First-principles data

Cu2ZrHfSi4 (P4mm, #99), neutral Si vacancy (site 3 of 3), relative to the pure elements, supercell of 32 atoms; PBE; formation energy E_f: 2.2 eV
In2Al4P3As3 (Cm), neutral P-on-Al antisite (site 3 of 4), 36-atom cell, from the pure elements; SevenNet-0 (machine-learned potential); formation energy E_f: 1.5 eV
WMoSe2Te2 (P3m1), neutral Cu interstitial, 24-atom cell, from the pure elements; SevenNet-0+D3(BJ) (machine-learned potential); formation energy E_f: 0.9 eV
SnGeSiN4 (Pm, #6), neutral Ge-on-Si antisite (site 1 of 2), relative to the pure elements, supercell of 28 atoms; PBE; formation energy E_f: 2.3 eV
ordered Mg0.5Zn0.5O (R-3m, #166), neutral O vacancy, relative to the pure elements, supercell of 28 atoms; MACE-MPA-0 (machine-learned potential); formation energy E_f: 5.7 eV
HfReSi (P31m), neutral Hf vacancy, 27-atom cell, from the pure elements; rSCAN (remark: doubtful: it includes the strain energy of another functional's geometry); formation energy E_f: 5.5 eV
InAlO3 (R32), neutral O vacancy (2-fold site), 40-atom cell, from the pure elements; PBEsol+D3 (remark: doubtful: it includes the strain energy of another functional's geometry); formation energy E_f: 5.4 eV
WO3 (Pm-3m), neutral H interstitial, 32-atom cell, W-rich; PBE (remark: doubtful: it includes the strain energy of another functional's geometry); formation energy E_f: 2.5 eV
2H-SiC (P63mc), neutral Si-on-C antisite, 36-atom cell, C-rich; PBEsol (remark: doubtful: it includes the strain energy of another functional's geometry); formation energy E_f: 4.6 eV
GeSi2 (C2/m, #12), neutral Si vacancy (next to 2 Ge and 2 Si), supercell size: 36 atoms, chemical potential limit: Ge-rich; PBE; formation energy E_f: 3.0 eV
ordered ZrSe0.5Te1.5 (P3m1, #156), neutral native Se interstitial, relative to the pure elements, supercell of 24 atoms; PBE+D3(BJ); formation energy E_f: 0.6 eV
t-HfO2, neutral Hf vacancy, supercell size: 24 atoms, chemical potential limit: Hf-rich; PBE; formation energy E_f: 16.1 eV
BiSb7 (R3m), neutral Sb vacancy (site 2 of 3), 32-atom cell, Sb-rich; r2SCAN (remark: doubtful); formation energy E_f: 1.7 eV
body-centered cubic V, neutral vanadium vacancy, relative to the pure elements, supercell of 32 atoms; MACE-MPA-0 (machine-learned potential); formation energy E_f: 2.7 eV [measured: V (bcc, Im-3m): vacancy formation energy = 2.1 eV]
SnGeO2 (P4/nmm), neutral O interstitial, 32-atom cell, from the pure elements; r2SCAN+rVV10 (remark: doubtful: it includes the strain energy of another functional's geometry); formation energy E_f: -2.5 eV
GeSi3 (Pm), neutral Ge vacancy (site 3 of 3), 24-atom cell, Ge-rich; WC (remark: doubtful: it includes the strain energy of another functional's geometry); formation energy E_f: 3.1 eV
hexagonal diamond Si (P6_3/mmc, #194), neutral Si vacancy, relative to the pure elements, supercell of 36 atoms; PBEsol; formation energy E_f: 3.3 eV [measured: Si (Fd-3m): vacancy formation energy = 3.6 eV (error 0.5 eV)]
ordered MgSe0.25Te0.75 (Cm, #8), neutral Cu at an interstitial site, relative to the pure elements, supercell of 32 atoms; PBE; formation energy E_f: 2.0 eV
Ga6AlAs7 (Cm), neutral As vacancy (site 6 of 7), 42-atom cell, from the pure elements; PBE (remark: doubtful: it includes the strain energy of another functional's geometry); formation energy E_f: 2.6 eV
ordered Sc0.25In0.75N (Pm-3m, #221), neutral N vacancy (next to 6 In), relative to the pure elements, supercell of 32 atoms; LDA (remark: doubtful: it includes the strain energy of another functional's geometry); formation energy E_f: 2.0 eV
Si4C3Ge (P6_3mc, #186), neutral Si-on-C antisite, relative to the pure elements, supercell of 32 atoms; PBEsol; formation energy E_f: 1.7 eV
L10 FeNi (P4/mmm, #123), neutral Ni-on-Fe antisite, supercell size: 32 atoms, chemical potential limit: Fe-rich; PBEsol; formation energy E_f: 0.1 eV
Ni3S4 (I41/amd), neutral Ni-on-S antisite, 28-atom cell, Ni-rich; LDA (remark: doubtful: it includes the strain energy of another functional's geometry); formation energy E_f: 1.5 eV
RhPtCo3Al10 (Pm), neutral Co vacancy (next to 8 Al, 1 Co and 1 Rh), 30-atom cell, from the pure elements; PBEsol; formation energy E_f: 1.9 eV